Simulation summary

According to PET-OMat-S (machine-learned potential), NiPd2Si2W (No. 156) has an elastic stiffness constant C44 of 19.14 GPa, a Hill-averaged Poisson ratio of 0.439, a polycrystalline longitudinal elastic wave velocity vl of 4.528 km/s, a transverse elastic wave velocity in the polycrystal of 1.493 km/s and a θD from elastic constants of 211.3 K.
At the PET-OMat-S (machine-learned potential) level, Ag3Co3Fe2 (No. 99) shows an elastic stiffness constant C44 of 63.87 GPa, a Hill-averaged Poisson ratio of 0.343, a polycrystalline longitudinal elastic wave velocity vl of 4.422 km/s, a transverse elastic wave velocity in the polycrystal of 2.163 km/s and a θD from elastic constants of 300.7 K.
At the PET-OMat-S (machine-learned potential) level, ordered CdS0.5Se0.5 (No. 156) (using the Hg2SSe cell parameters) shows an elastic stiffness constant C44 of 14.92 GPa, a Hill-averaged Poisson ratio of 0.322, a polycrystalline longitudinal elastic wave velocity vl of 3.632 km/s, a transverse elastic wave velocity in the polycrystal of 1.860 km/s and a θD from elastic constants of 202.1 K.
At the PET-OMat-S+D3(BJ) (machine-learned potential) level, SSe2Sr3 (No. 187) shows an elastic stiffness constant C44 of 30.18 GPa.